## monoclinic hafnium oxide, defect pair of an Al substitutional on Hf and a Si substitutional on Hf, charge 0, spin 1/2, about C1 symmetry, nucleus: O with 1 O at 2.13 Å and 3 Hf at 2.14 to 2.20 Å, with the most spin
DFT-HSE06 results
remark: a lower, rearranged state exists
principal ¹⁷O hyperfine value (smallest in size): 11.2 MHz
principal ¹⁷O hyperfine value (middle in size): 12.3 MHz
principal ¹⁷O hyperfine value (largest in size): -270 MHz
core-polarization part of the isotropic ¹⁷O hyperfine coupling: 80.5 MHz

## AlN (aluminum nitride), defect pair of a Sc substitutional on Al and a Zr substitutional on Al, charge -1, spin 1, about Cs symmetry, nucleus: Sc with 4 N at 2.07 to 2.13 Å, part of the defect, 2.79 Å from the atom with the most spin
DFT-HSE06 results
remark: transition-metal guests' couplings missed their lab check; the orbital term is left out, and may be large
isotropic ⁴⁵Sc hyperfine coupling a: 0.11 MHz
axial ⁴⁵Sc hyperfine coupling b (A∥ = a + 2b): 7.23 MHz

## the gas-phase dissociative electron attachment e⁻ + TiPh(OMe)3 → TiPh(OMe)2 + OCH3⁻
r2SCAN-D4//ωB97X-D3(BJ) results
remark: not checked against measurements
thermochemical threshold energy at 0 K: 2.96 eV

## amorphous In-Zn mixed oxide with a molar In-to-Zn ratio of 2:1, In atom (bonded to 6 O; to 5 O without the defect; 2.76 Å from the defect) at interstitial H (charge -1; as a hydroxyl; nearest metals In at 2.6 Å, In at 2.8 Å, In at 2.8 Å, In at 2.8 Å and In at 3.2 Å)
LAK on r2SCAN geometries results
remark: such values missed their lab check, which had only other elements; a learned potential made the glass; it may ionize in a larger cell; metals trap two of the electrons, and in HSE06 such forms are almost never as stable as charge +1; includes a lasting rearrangement of the glass; the sign means little, as η is near 1
quadrupole coupling C_Q of ¹¹⁵In: -110 MHz